Computed values

Formula	Space group	System	Theory	Remark	Valence band maximum below the vacuum level [eV]
MgInBr₃	Pnma, #62	(010) face, film thickness 5.9 Å	r²SCAN	-	6.49
CaTl2Br4	C2/m	(100) surface, 12.2 Å film	HISS	-	7.16
SrMg₂P₂O₈	P3̄, #147	(101̄1) face, film thickness 11.8 Å	r²SCAN	-	6.68
K₂HgSnSe₄	I4̄2m, #121	(100) face, film thickness 12.0 Å	HISS	-	6.48
GaAl₄P₂As₃	R3m, #160	(112̄0) face, film thickness 5.9 Å	r²SCAN+SOC	-	5.62
NpO2	Fm-3m	(311) surface, 8.0 Å film	r²SCAN	doubtful: the cell isn't fully relaxed	3.51
BNbO₄	F4̄3m, #216	(110) face, film thickness 5.4 Å	GGA-PBEsol	-	5.24
Hg2InSe	C2/m	(110) surface, 7.8 Å film	GGA-PBEsol	-	4.71
Mo2S2SeTe	C2/m	sheet, 1 layer	r²SCAN+D3(BJ)	doubtful	5.24
CsCl-type caesium hydride	-	(110) face, film thickness 10.5 Å	r²SCAN+D3(BJ)	-	3.02
Al3BP3As	Pmm2	(010) surface, 9.3 Å film	r²SCAN	-	5.19
Ga4Te2SeS	-	sheet	TM	-	5.56
AcHO₂	P2₁/m, #11	(100) face, film thickness 8.7 Å	HSE	-	5.28
cupric molybdate-III	P1̄, #2	(010) face, film thickness 14.5 Å	HSE	not the ground state	8.11
CrAsSe	P2₁3, #198	(001) face, film thickness 9.0 Å	GGA-PBEsol	-	4.82
NiBiSe	P2₁3, #198	(001) face, film thickness 6.1 Å	HSE	-	4.84
Cs₂SiH₆	P3̄m1, #164	(112̄0) face, film thickness 11.5 Å	GGA-PBEsol	-	3.71
β-CsBiS₂	-	(001) face, film thickness 7.2 Å	GGA-PBEsol	-	4.34
In4AlSb5	I-4m2	(100) surface, 9.1 Å film	BEEF-vdW	-	4.81
Al₂Se₃ (dialuminum triselenide)	P3m1, #156	2D sheet, 2 ML	sX-LDA	doubtful	7.18
Cu₂CdGeSSe₃	Cm, #8	(010) face, film thickness 8.0 Å	r²SCAN+D3(BJ)	-	5.57
SrMg2As2	P-3m1	(11-20) surface, 13.2 Å film	r²SCAN	-	4.42
BiAsSe	Pnma, #62	(110) face, film thickness 5.2 Å	HSE	-	4.60
PbSnTe₂	-	(112̄0)-oriented slab, ≈9-Å-thick layer, film plane {110} in the underlying cubic frame, outermost Te exchanged for S	rev-vdW-DF2	-	4.42
LuTeH	P-6m2	(11-20) surface, 7.7 Å film	GGA-PBEsol	-	4.80
InAlSe₂	R3m, #160	(112̄0) face, film thickness 3.7 Å	HSE	-	6.04
PtGeTe	P2₁3, #198	(001) face, film thickness 12.5 Å	HSE	-	4.93
BaPdSbO₆	P312, #149	(112̄0) face, film thickness 10.5 Å	GGA-PBEsol	-	6.60
Ga₄N₃P	-	(112̄0)-oriented slab, slab thickness of about 8 Å, indexed in the ordered cell, P atoms nearest the surface replaced with As	GGA-PBEsol	-	4.83
La₂NiTiO₆	R3̄, #148	(112̄0) face, film thickness 5.6 Å	r²SCAN	not the ground state	5.11
SnGeSe₂	P2₁/c, #14	2D sheet, 2 ML	LDA	-	4.85
Sc3InN4	Pmmn	(010) surface, 11.3 Å film	LDA	-	3.94